Simulation summary

conversion of surface-bound Ir(N,N′-dimethylacetamidinato)(CO)₂ into Ir(CH₃NC(CH₃)NCH₂)(CO)₂* and an adsorbed H atom on a (111) iridium surface with 7.4 coadsorbed Si atoms per nm², 1.61 nm² cell, Me-amd: N,N'-dimethylacetamidinate by rev-vdW-DF2 (remark: the surface itself rearranges) => transition-state C–H bond length for the bond being broken 1.83 Å, modulus of the imaginary harmonic frequency of the transition structure on a rigid slab 622 cm^-1, Q_ads^TS (Bader, net) -1.11 e, zero-point energy contribution to the forward activation barrier -0.18 eV
polar orthorhombic (Pca21) ZrO2 with Ba on 6.25% of the cation sites and compensating vacancies on 3.12% of the O sites, clamped to the polar phase's (111) plane at 0% biaxial strain, in its own lowest orientation, one quasi-random Zr30Ba2O62 cell by r2SCAN+rVV10 (remark: not checked against measurements) => relative energy (polar Pca2_1 film = 0) 0.0 meV per formula unit
zincblende GeSi, substitutional vanadium on the Si site, an ordered alloy, charge -1, spin 1, about Td symmetry, nucleus: Ge with 4 Si at 2.39 to 2.40 Å, 6.06 Å from the atom with the most spin, mean of 12 alike by hybrid DFT (HSE06) => spin density integrated over the atom's Voronoi cell -0.005 electrons, s contribution to the site's PAW-sphere spin magnetisation -0.001 electrons, Np↑ − Np↓ in the atom's PAW sphere -0.002 electrons
gaseous disilazane by G0W0@ωB97X-D3(BJ)//ωB97X-D3(BJ) => binding energy of occupied level 7 counted down from the HOMO, degenerate levels counted once 15.5 eV, binding energy of occupied level 8 counted down from the HOMO, degenerate levels counted once 18.2 eV, binding energy of occupied level 9 counted down from the HOMO, degenerate levels counted once 18.6 eV
reaction Al(N(CH3)2)(iPr-amd)* → Al(iPr-amd)* + N(CH3)2* on Al-terminated Ni2Al3(10-11), iPr-amd: N,N'-diisopropylacetamidinate by rev-vdW-DF2 (remark: this method puts whole depositions too far uphill) => ΔE_rxn (species adsorbed separately) -0.09 eV
amorphous indium zinc oxide with an atomic In:Zn ratio of 2:1, O atom (bonded to 2 In and 2 Zn at 1.94 to 2.17 Å), defect-free, quenched sample 8 by r2SCAN with semicore states (remark: such values missed their lab check; a learned potential made the glass) => electric quadrupole coupling constant C_Q of the O-17 nucleus 2.20 MHz
amorphous oxide with a metal composition of In:Ga:Zn = 2:3:1, In atom (bonded to 6 O; 2.62 Å from the defect) at an O vacancy (charge 0; the missing O was bonded to 2 In, 1 Ga and 1 Zn; nearest metals Zn at 1.6 Å, Ga at 1.7 Å, In at 2.4 Å, In at 2.6 Å and In at 3.5 Å) by DFT (r2SCAN) (remark: such values missed their lab check, which had only other elements; a learned potential made the glass) => C_Q(¹¹⁵In) 177 MHz, EFG tensor asymmetry 0.47
A-type La₂O₃, substitutional Al on the La site adjacent to substitutional F on the O site (Al_La–F_O), charge +1, at a 6-fold site of O, Cs symmetry, local vibrational mode: the highest of 4, mainly a stretch of O-Al by RPBE at r2SCAN's lattice (remark: its lab check passed, but had no case like this) => ω_harm (70-site cell, 1 k-point) 651 cm^-1
amorphous InGaZnO4 of low density (5.53 g/cm³), In atom (with a share of the trapped electrons; neighbours O at 2.12, 2.14, 2.15 and 2.22 Å; nearest metal In at 2.81 Å; 2.49 Å from the defect) at an O vacancy holding one H (charge -1; as H on metal; the missing O was bonded to 3 In and 1 Zn; nearest metals Zn at 2.1 Å, In at 2.3 Å, In at 2.5 Å, In at 2.5 Å and In at 2.8 Å) by DFT (r2SCAN) (remark: such values missed their lab check, which had only other elements; a learned potential made the glass; it may ionize in a larger cell; metals trap two of the electrons, and in HSE06 such forms are almost never as stable as charge +1) => C_Q(¹¹⁵In) 284 MHz, EFG tensor asymmetry 0.56
thermal ALD of TiSi on Si-terminated TiSi(210) (axes b < c < a) from TiCpCl3, then Si2Cl6, then H2, doses: 10 Pa for 2 s then 100 Pa for 10 s then 100 Pa for 10 s, with 5 s purges by a mean-field microkinetic model on RPBE//rev-vdW-DF2 (worse than guessing on published processes) (remark: this model missed its lab check; the model has no sink for the precursor's carbon, so any that stays limits growth; some by-products' volatility is assumed; no growth of TiSi, with solid TiC favoured; that may be false, as this functional puts deposition too far uphill) => net GPC (Si, 200 °C) 0.00 atoms/nm², net GPC (Ti, 200 °C) 0.00 atoms/nm², net GPC (Si, 300 °C) 0.00 atoms/nm², net GPC (Ti, 300 °C) 0.0072 atoms/nm²
alpha-quartz O₂Si (P3₂21, trigonal), B interstitial defect (Bᵢ), net spin 0 μB at charge +3 and 1 μB at charge +2 by DD-r2SCAN (remark: one charge is never the lowest (negative U); an unsure charge correction; one vibration describes it poorly; from an extrapolated curve; such values missed their lab check) => dimensionless Huang–Rhys coupling constant S for the defect relaxing in charge state +2 from its charge +3 geometry 74
Ru(acac)3(ads) → Ru(acac)2(ads) + acac(ads) on CO-precovered Ru(10-15) (5.9 CO/nm²), 1.69 nm² cell, acac: acetylacetonate by harmonic transition-state theory on optB88-vdW//rev-vdW-DF2 (remark: the same calculation in rev-vdW-DF2 missed its lab check on clean surfaces' barriers; any barrier to entering the layer is left out; may be too fast, as any rise to the separated fragments isn't counted) => log10 of the reactive sticking coefficient at 300 °C, neglecting site blocking by the layer 0.0
Ta incorporated on an interfacial Al lattice site in a commensurate NiAl(110)/Ru(0001) heterostructure, substituting on the most compressed Al site, one solute atom per 0.93 nm², matched at 8:15 surface cells, rotated by 30°, Ru strained by -0.2% and -2.2% by DFT (r2SCAN) (remark: not checked against measurements; an idealized interface, with no sites tried inside the Ru) => energy change on moving the solute from a substitutional site in bulk NiAl to the segregation site -0.05 eV
(001)-oriented monoclinic P21/c Hf₀.₅Zr₀.₅O₂ between two O-ended IrO₂(100) electrodes, short-circuited, 8 cation planes thick, ordered alloy, clamped to the polar phase's lattice, twofold axis a along the polar phase's long axis, rutile IrO2 strained to fit the film, abrupt single-domain model by PBEsol with a finer k-mesh on r2SCAN+rVV10 geometries (remark: the same calculation in HSE06 missed its lab check) => Schottky barrier for electrons, averaged over the two electrodes 2.03 eV, EF − E_VBM (mean of both interfaces) 1.76 eV
monoclinic HfO₂ (P2₁/c, monoclinic), substitutional Sn on the Hf site adjacent to substitutional Zr on the Hf site (Sn_Hf–Zr_Hf), charge -1, spin 1/2, about C1 symmetry, nucleus: Sn with 6 O at 2.07 to 2.36 Å, part of the defect and with the most spin by r2SCAN on HSE06 geometries (remark: this charge is never the stable one) => spin density integrated over the atom's Voronoi cell 0.392 electrons
one Cu adatom at the A step of Ti(0001), the step with a square microfacet by DFT-PBEsol (remark: the same calculation in r2SCAN+rVV10 missed its lab check on metal adatoms) => step-foot adsorption energy, E_ads = E(slab+atom) − E(slab) − E(atom) -4.359 eV
wurtzite GaN (P6₃mc, hexagonal), substitutional Be on the Ga site adjacent to a N monovacancy (Be_Ga–V_N), net spin 1 μB at charge +1 and 0 μB at charge 0 by DFT (r2SCAN) (remark: one charge is never the lowest (negative U); such values missed their lab check) => effective phonon frequency ħΩ for charge state +1 in the +1/0 configuration coordinate diagram 21 meV, Franck–Condon shift dFC in charge state 0, from the geometry of charge state +1 0.91 eV, dimensionless Huang–Rhys coupling constant S for the defect relaxing in charge state 0 from its charge +1 geometry 33, effective phonon frequency ħΩ for charge state 0 in the +1/0 configuration coordinate diagram 24 meV, 0 K emission peak width (FWHM) for capture of a CBM electron by the +1 charge state 0.41 eV
reaction Cu(hfac)2(g) + 8 HCHO(g) → Cu(s) + 3 C2H2(g) + 12 CO(g) + 12 HF(g), hfac: hexafluoroacetylacetonate by r2SCAN+rVV10//rev-vdW-DF2 (remark: this method missed its lab check, putting depositions too far uphill) => E_elec(products) − E_elec(reactants) 8.78 eV, thermodynamic driving force as ΔG of reaction at 200 °C, each gas at 1 bar -5.44 eV, thermodynamic driving force as ΔG of reaction at 300 °C, each gas at 1 bar -8.18 eV, thermodynamic driving force as ΔG of reaction at 400 °C, each gas at 1 bar -10.93 eV
W(110) surface with a 1/2 ML (2×1) oxygen overlayer in threefold sites, surface W atom (bonded to 2 O and 10 W, and to N of the adsorbate; 1.1 Å below the adsorbate-free surface's top heavy atom) beside the adsorbed product of the step N2H4 → NHNH2* + H* (N2H4 dissociates at a bond to H), coverage 0.88 per nm² by r2SCAN+rVV10 (remark: the product may have lower forms) => length of the shortest tungsten–oxygen bond 2.05 Å, longest W–O bond 2.12 Å, smallest bonded W–W distance 2.66 Å, maximum W–W bond length 3.19 Å, interatomic distance of the W-N bond (substrate to adsorbate) 2.17 Å
aqueous GeH₂(SiH₃)-SiH₃ + F⁻ reaction (Ge–Si cleavage, SiGe cluster model), 4 further explicit waters, etchant at 1 mol/L, an alternative to the lowest path found, direct path with no adduct by LC-ωPBE-D3(BJ)/SMD//B3LYP-D4 (remark: this method missed its lab check; rough, as a constrained structure stands in for a saddle; ωB97M-V's barriers for Ge and SiGe are far above those from measured etch rates) => effective activation Gibbs energy at 25 °C (maximum rise above the lowest preceding minimum, reactants included) 189.8 kJ mol⁻¹
single nickel adatom at the B-type step edge, with its triangular microfacet, on zirconium (0001) by transition-state theory on RPBE with PBEsol's prefactor (remark: the same calculation in r2SCAN+rVV10 missed its lab check on barriers; the adatom is metastable, as it's lower once it enters or rearranges the surface; the program warned about an electronic state; the slab's magnetism may be an artefact) => per-path rate constant for interlayer hopping down the step at 25 °C 1e-08 s⁻¹, per-path rate constant for interlayer hopping down the step at 100 °C 0.00013 s⁻¹, per-path rate constant for interlayer hopping down the step at 250 °C 6.6 s⁻¹, per-path rate constant for interlayer hopping down the step at 400 °C 2700 s⁻¹
BaZrO₃ perovskite with 2 Y on Ba sites and 1 barium vacancy per 8 f.u., lowest arrangement found, stress-free, space group Pmm2, pseudocubic axes a ≤ b ≤ c by PBEsol on r2SCAN+rVV10 geometries (remark: not checked against measurements) => a-axis Born effective charge averaged over the Zr atoms 5.74 e, mean zirconium dynamical effective charge along the b axis 5.98 e, Born effective charge along c averaged over all Zr ions 5.86 e, a-axis Born effective charge averaged over the O atoms -2.77 e, mean oxygen dynamical effective charge along the b axis -2.88 e, Born effective charge along c averaged over all O ions -2.85 e
N diffusion along the coincidence interface of Cu(111) with Ta-terminated WC-type TaN(0001), matched at 4:3 surface cells, rotated by 30°, TaN strained by -0.6% and -0.6% by DFT (r2SCAN) (remark: this method missed its lab check; an idealized interface) => activation energy Q for diffusion parallel to [-101], incl. any defect formation 0.80 eV, activation energy Q for diffusion parallel to [1-21], incl. any defect formation 0.80 eV, activation energy in the easiest direction minus the bulk value -0.28 eV, segregation-corrected activation energy difference, Qgb + E_seg − Q_bulk (easiest direction) -3.05 eV
monoclinic (P21/c) ZrO2 with Ga on 6.25% of the cation sites and compensating vacancies on 1.56% of the O sites, clamped to the polar phase's (111) plane at +2% biaxial strain, in its own lowest orientation, one quasi-random Zr30Ga2O63 cell by DFT (LDA) (remark: not checked against measurements) => relative energy (polar Pca2_1 film = 0) 5.0 meV per formula unit